{"compound": "reaction Rh(cod)(Cp)* → Rh(Cp)* + cod* on Rh(111) precovered with 5.1 H per nm²", "system": "1.57 nm² cell, cod: 1,5-cyclooctadiene", "method": "harmonic transition-state theory on r2SCAN+rVV10//rev-vdW-DF2", "remark": "the same calculation in rev-vdW-DF2 missed its lab check on clean surfaces' barriers; any barrier to entering the layer is left out; DFT didn't follow the whole path; the slab's lower magnetic state isn't used; may be too fast, as any rise to the separated fragments isn't counted", "log10 of the reactive sticking coefficient at 300 °C, neglecting site blocking by the layer": -1.5}
{"compound": "IrSi", "space_group": "Pnma, no. 62", "system": "interstitial Nb (Nb_i) diffusion, axes b < a < c", "method": "optB86b-vdW on r2SCAN geometries", "remark": "not checked against measurements", "migration energy along [010] [eV]": 1.62, "3D migration barrier [eV]": 1.86, "solution energy at the highest saddle point, relative to bulk Nb [eV]": 3.64, "energy cost of the true interstitial over the most stable form, where it replaces a host atom on its site [eV]": 0.93, "direct interstitial hopping barrier (no intermediate substitutional configuration) [eV]": 0.68}
{"compound": "clean Si(001)-2×1", "system": "band of the wag of GeH2 bonded to Ge (mixed with the wag of H bonded to Ge and Si; the higher in wavenumber of 2 such; one mode per cell) at the reacting site after the step Ge2H6(g) → Ge2H5* + H* (at the two atoms of one dimer (bare Ge and bare Ge)), 2.4 nm² cell", "method": "GGA-PBEsol", "remark": "not checked against measurements; the product may have lower forms", "out-of-plane IR intensity per cell [km/mol]": 18}
{"compound": "gaseous Sn3(Me)6S3 in the saturated vapor over solid Sn3(Me)6S3", "system": "molecular crystal, space group P21/c, 8 formula units per primitive cell", "method": "PBE0-D4//rev-vdW-DF2", "remark": "the same calculation in rev-vdW-DF2 missed its lab check on differences between like compounds; melting and decomposition are ignored; this method overstates metal-organics' vapor pressures, on average over tenfold", "mole fraction at the temperature giving a vapor pressure of 1 Torr": 1}
{"compound": "C2/m β-Ga2O3 with 4.17% Te-for-Ga substitution (1.6×10²¹ dopants per cm³)", "system": "periodic array of neutral dopants, site beside 6 O, at the undoped r2SCAN lattice, site symmetry m, no spin-orbit coupling", "method": "TASK on r2SCAN geometries", "remark": "not checked against measurements; another form is close in energy, and other methods may prefer it", "theoretical centre of gravity of the lowest majority-spin impurity band in the gap above the valence-band edge [eV]": 1.09, "theoretical bottom of the lowest majority-spin impurity band in the gap, above the valence band edge [eV]": 0.85, "theoretical upper edge of the lowest majority-spin in-gap impurity band above the VBM [eV]": 1.17, "occupancy f of the lowest majority-spin impurity band (IB) in the gap [%]": 100, "Te contribution to the lowest impurity band within the band gap, majority-spin channel [%]": 23, "projection onto Te's neighbours of the lowest-lying spin-majority in-gap impurity band [%]": 63}
{"compound": "ferroelectric Pca2_1 Hf0.5Zr0.5O2(001) film sandwiched between O-terminated IrO2(100) electrodes under short-circuit conditions", "system": "8 cation planes thick, ordered alloy, rutile IrO2 strained to fit the film, abrupt single-domain model, polarization counted from cubic fluorite, with 1/2 O added for each outermost cation at its top interface, polarized toward the top interface, at the interface that the polarization points away from", "method": "r2SCAN+rVV10", "remark": "not checked against measurements; an electrode reconstructed", "d_int (last cation plane of the film to first plane of the electrode) [Å]": 1.81, "out-of-plane buckling of the electrode's atomic layer adjacent to the film [Å]": 0.33, "areal charge density σ of the nearer electrode half from Bader analysis [e/nm²]": -0.04, "average net Bader charge of the outermost O in the film [e]": -1.03, "Δz_max of the film's O beyond its outermost cations [Å]": 1.65}
{"compound": "amorphous Ga-Zn oxide (Ga:Zn = 1:5)", "system": "Zn atom (bonded to 4 O; 3.93 Å from the defect) at an O vacancy holding two H (charge 0; as two H on metals; the missing O was bonded to 4 Zn; nearest metals Zn at 1.6 Å, Zn at 2.1 Å, Zn at 2.1 Å, Zn at 2.7 Å and Zn at 3.5 Å)", "method": "r²SCAN", "remark": "such values missed their lab check; a learned potential made the glass; includes a lasting rearrangement of the glass", "C_Q(⁶⁷Zn) [MHz]": -23.1, "quadrupolar asymmetry parameter ηQ": 0.79}
{"compound": "reaction TiCpNCl3* → TiCpCl3* + N* on N/Ti-terminated TiN(100)", "method": "harmonic transition-state theory on RPBE//rev-vdW-DF2", "remark": "an adsorbed state has a lower form, perhaps behind a barrier; no saddle was found on the path", "log10 of the reverse rate constant in s⁻¹ at 300 °C, per site at unit coverages": 5.4}
{"compound": "zinc-blende SiGe", "space_group": "F-43m, no. 216", "system": "B–vacancy defect pair (B_Si–V_Si), an ordered alloy, net spin 1 μB at charge -2 and 0 μB at charge -3", "method": "r²SCAN", "remark": "the spin is unsure; the same atoms are lower as another defect; the pair isn't bound at some charges; one charge would lose its carrier to a band; this method missed its lab check", "trap level Et − Ev (2−/3−) [eV]": 0.84, "trap depth Ec − Et (2−/3−) [eV]": -0.06}
{"compound": "a-HfO2 on a-SiO2", "system": "O atom (bonded to 3 Hf at 2.01 to 2.14 Å; 2.9 Å from the defect's centre; 2.4 Å into the amorphous HfO2 from the interface) at an O vacancy with added 2 H (charge 0; 0.6 Å into the amorphous HfO2 from the interface) in a stack", "method": "r2SCAN ΔSCF on HSE06 geometries", "remark": "atoms' shifts narrowly missed their lab check; one small model of the interface; includes a wider rearrangement of the stack", "EB − ⟨EB⟩ for O 1s (average taken inside the amorphous HfO2 without the defect) [eV]": -0.01}
{"compound": "silicon-doped cubic SrTiO3 (space group Pm-3m), 12.5% Ti-site substitution, 2.1×10²¹ cm⁻³", "system": "periodic array of neutral dopants, at the undoped r2SCAN lattice, no spin-orbit coupling", "method": "r²SCAN", "remark": "the same calculation in HSE06 missed its lab check", "theoretical dopant-induced band-gap change ΔEg between host-derived band edges [eV]": -0.068}
{"compound": "a-InGaZnO (In:Ga:Zn = 2:1:3)", "system": "O atom (bonded to 1 In, 1 Ga and 2 Zn; to 1 In and 2 Zn without the defect; 3.51 Å from the defect) at an O vacancy holding two H (charge +2; as one H on metal and a hydroxyl; the missing O was bonded to 1 Ga and 3 Zn; nearest metals Zn at 1.9 Å, Zn at 2.0 Å, Zn at 2.3 Å, Ga at 3.1 Å and Zn at 3.4 Å)", "method": "HSE06 on r2SCAN geometries", "remark": "such values missed their lab check; a learned potential made the glass", "electric quadrupole coupling constant C_Q of the O-17 nucleus [MHz]": -2.18}
{"compound": "clean monoclinic ZrO2(-111) surface", "system": "Cl atom (bonded to Cl, and to Zr of the surface) of intact adsorbed Cl2, coverage 0.75 per nm²", "method": "r2SCAN ΔSCF on r2SCAN+rVV10 geometries", "remark": "not checked against measurements; at best metastable, as a reacted form is lower; less sure, as electrons probably drifted into a level that the hole pulls down", "ΔBE(Cl 2p3/2) vs. Cl bonded to Cl in Cl2(g) [eV]": -1.83, "final-state contribution to the Cl 2p3/2 core-level shift relative to Cl bonded to Cl in gas-phase Cl2 [eV]": -2.64}
{"compound": "an α-In2Se3-type monolayer of In2S3", "system": "at -2% biaxial strain, in a form with sixfold metals and the middle anion off-centre, on the polar form's lattice", "method": "r2SCAN+rVV10", "remark": "not checked against measurements", "relative energy (polar phase set to zero) [meV per 5-atom cell]": -84.82}
{"compound": "α-cristobalite SiO2(101) slab terminated by 2.4 Me3SiO and 2.4 OH groups per nm² of surface", "system": "surface O atom (bonded to H and Si, and to Si of the adsorbate; 3.3 Å below the adsorbate-free surface's top heavy atom) beside intact adsorbed SiH2, coverage 0.61 per nm²", "method": "r2SCAN on r2SCAN+rVV10 geometries", "remark": "one of several forms of this termination; at best metastable, as a reacted form is lower", "Bader atomic charge q(O) in the electronic ground state [e]": -1.50, "Bader charge of O with the core hole (hole charge included) [e]": -0.99}
{"compound": "a-InGaZnO (In:Ga:Zn = 4:2:3)", "system": "O atom (bonded to 2 In and 2 Zn; 3.08 Å from the defect) at an O vacancy with one H 3.5 Å away (charge -1; as H on metal; the missing O was bonded to 3 In and 1 Zn; the metals nearest to the vacant site are In at 1.9 Å, In at 2.2 Å, In at 2.2 Å, In at 2.4 Å and Zn at 2.9 Å)", "method": "r²SCAN", "remark": "such values missed their lab check; a learned potential made the glass; it may ionize in a larger cell; metals trap two of the electrons, and in HSE06 such forms are almost never as stable as charge +1", "electric quadrupole coupling constant C_Q of the O-17 nucleus [MHz]": 3.07, "quadrupolar asymmetry parameter ηQ": 0.54}
{"compound": "HfN", "space_group": "Fm-3m", "system": "P trapped at a vacancy of N, P next to 6 Hf, including the vacancy's formation, P taken from PH3 with release of H2, removed N referred to the pure element", "method": "r²SCAN", "remark": "not checked against measurements", "dissolution energy neglecting zero-point vibrations [eV]": 3.71, "solution energy E_sol including zero-point energy [eV]": 3.56}
{"compound": "Mo3Si", "space_group": "Pm-3n, no. 223", "system": "Rh on the Mo site (Rh_Mo)", "method": "r²SCAN", "partial charge on rhodium from Bader analysis [e]": -0.71, "μ(Rh) [μ_B]": 0, "V_rel [Å³]": -0.8, "shortest Rh-Mo interatomic distance [Å]": 2.48, "shortest Rh-Si interatomic distance [Å]": 2.71}
{"compound": "hydroxylated wurtzite ZnO(0001), with 5.6 bridging OH per nm²", "system": "surface Zn atom (bonded to 3 O, and to N of the adsorbate; 1.1 Å below the adsorbate-free surface's top heavy atom) beside the adsorbed product of the step O-H* + In(NMe2)3 → O-In(NMe2)2* + HNMe2, coverage 0.92 per nm²", "method": "PBEsol ΔSCF on r2SCAN+rVV10 geometries", "remark": "its lab check passed, but had no case like this; the slab has an unscreened polarization field; the slab's own field lowers the top's lines by roughly 0.2 eV against the substrate's; its calibration, in a metal, may not carry over; the product may have lower forms; less sure, as electrons probably drifted into a level that the hole pulls down", "BE(Zn 2p3/2) relative to E_vac of the surface prior to adsorption (single-line experimental calibration) [eV]": 1024.24}
{"compound": "a-InGaZnO (In:Ga:Zn = 1:4:1)", "system": "O atom (neighbours Ga at 1.94 Å (which has 5 O), In at 2.13 Å (5 O), Ga at 2.15 Å (5 O), In at 2.18 Å (6 O); 2.41 Å from the defect) at an O vacancy holding one H (charge +1; as H on metal; the missing O was bonded to 1 In, 2 Ga and 1 Zn; nearest metals Ga at 1.8 Å, Zn at 2.1 Å, Ga at 2.3 Å, In at 2.4 Å and Ga at 3.5 Å)", "method": "r²SCAN", "remark": "such values missed their lab check; a learned potential made the glass", "electric quadrupole coupling constant C_Q of the O-17 nucleus [MHz]": -2.54, "quadrupolar asymmetry parameter ηQ": 0.60}
{"compound": "aqueous [Ga(C6H4O2)3]³⁻", "system": "octahedral, singlet, ligand bound by 6 phenolic O; ligand, in any protonation state: catecholate", "method": "ωB97M-V/SMD//B3LYP-D4 with no outer waters", "WBO for the Ga–phenolic O bond of the ligand": 0.43}
{"compound": "gaseous GeFBr2", "system": "name: dibromofluorogermyl radical", "method": "G0W0@ωB97X-D3(BJ)//ωB97X-D3(BJ)", "remark": "not checked against measurements", "negative of the energy of occupied level 1 relative to vacuum, counted from the highest, degenerate levels grouped [eV]": 9.8, "negative of the energy of occupied level 2 relative to vacuum, counted from the highest, degenerate levels grouped [eV]": 11.3, "negative of the energy of occupied level 3 relative to vacuum, counted from the highest, degenerate levels grouped [eV]": 11.6, "negative of the energy of occupied level 4 relative to vacuum, counted from the highest, degenerate levels grouped [eV]": 11.9, "negative of the energy of occupied level 5 relative to vacuum, counted from the highest, degenerate levels grouped [eV]": 12.3, "negative of the energy of occupied level 6 relative to vacuum, counted from the highest, degenerate levels grouped [eV]": 12.7}
{"compound": "N on O's site near the interface of amorphous HfO2 on amorphous InGa3Zn2O8", "system": "1.5 Å into the amorphous InGa3Zn2O8 from interface 1, at a site bonded to 2 Ga + 1 Hf, Fermi level at the VBM of amorphous InGa3Zn2O8, against N2 molecules and O2 molecules", "method": "HSE", "remark": "one site in one model; not checked against measurements", "ΔHf (q = 0) [eV]": 4.84, "ΔHf (q = -1) [eV]": 6.85}
{"compound": "wurtzite AlN", "space_group": "P63mc, no. 186", "system": "Ti on the Al site (Ti_Al), net spin 1 μB at charge 0 and 2 μB at charge -1", "method": "r2SCAN + one-dimensional multiphonon theory with HSE06 coupling", "remark": "such values missed their lab check badly, and real capture can be far faster", "direct NMP electron capture cross section, 300 K, charge state 0 [cm²]": 1e-16}
{"compound": "zinc-blende InP", "space_group": "F-43m", "system": "Mg on In's site next to interstitial H, charge 0, C3v symmetry, local vibrational mode: the 3rd highest of 8, 2-fold degenerate", "method": "PBEsol at r2SCAN's lattice", "remark": "the cell may be too small", "ω_harm (64-site cell, 1 k-point) [1/cm]": 396}
{"compound": "ZnO (wurtzite), Mn content 25% of cation sites", "system": "stress-free, one quasi-random Zn36Mn12O48 cell", "method": "r2SCAN+rVV10", "remark": "an electronic state is unsure", "volume per cation site [Å³]": 24.12, "axial ratio": 1.607, "u_avg (wurtzite internal parameter)": 0.3804, "spin-only net moment per cell, calculation started from ferromagnetic alignment [μ_B]": 60}
{"compound": "gaseous HfF(NMe2)3", "system": "name: tris(dimethylamido)fluorohafnium", "method": "binary-encounter-Bethe (BEB) theory on G0W0 levels//ωB97X-D3(BJ)", "remark": "not checked against measurements", "total electron-impact ionization cross section Q_ion(10 eV) [Å²]": 0.797, "total electron-impact ionization cross section Q_ion(12 eV) [Å²]": 1.99, "total electron-impact ionization cross section Q_ion(15 eV) [Å²]": 4.72, "total electron-impact ionization cross section Q_ion(20 eV) [Å²]": 11.5, "total electron-impact ionization cross section Q_ion(30 eV) [Å²]": 21.4, "total electron-impact ionization cross section Q_ion(50 eV) [Å²]": 29.6}
{"compound": "(2×1)-O phase on Mo(110), with half a monolayer of O in threefold hollow sites", "system": "one impact of a neutral 25 eV Ar atom, incident along the normal, aimed at a point 0.1 Å from the highest atom, which is O, on a line that passes 0.10 Å from O 1.1 Å above the top and 1.65 Å from Mo at the top, slab at 0 K, depths below the host's highest atom, negative above it", "method": "r2SCAN molecular dynamics", "remark": "one trajectory, not a mean", "slab kinetic energy at 376.6 fs [eV]": 5.18}
{"compound": "CH3OH* decomposition to CH2OH* + H* over Ru(10-15) in the presence of coadsorbed ethylcyclopentadienyl (EtCp) at 1.8 nm⁻²", "system": "1.69 nm² cell", "method": "harmonic transition-state theory on rev-vdW-DF2", "remark": "this method missed its lab check on clean surfaces' barriers; any barrier to entering the layer is left out", "log10 of the reactive sticking coefficient at 300 °C, neglecting site blocking by the layer": -1.3}
{"compound": "rutile (TiO2)", "system": "vanadium on the Ti site, net spin 0 μB at charge +1 and 1 μB at charge 0", "method": "r²SCAN", "remark": "depends on the cell's size; the host also self-traps holes; such energies were too low in their lab check", "vertical optical emission energy, defect to valence band, charge 0 before capture [eV]": 0.42}
{"compound": "Mo3Al", "space_group": "Pm-3n, no. 223", "system": "Os on the Al site (Os_Al)", "method": "r²SCAN", "partial charge on osmium from Bader analysis [e]": -1.24, "μ(Os) [μ_B]": 0, "V_rel [Å³]": 1.9, "shortest Os-Mo interatomic distance [Å]": 2.76}
{"compound": "a 4-atom Sn cluster on W(110), with half a layer of O in threefold hollows (2×1)", "system": "unreacted with the surface", "method": "GGA-PBEsol", "remark": "the same calculation in r2SCAN+rVV10 missed its lab check; a larger cell may hold a lower, longer shape; the flat form isn't level", "relative energy of the upright or heaped isomer with respect to the flat-lying isomer [eV]": 0.43}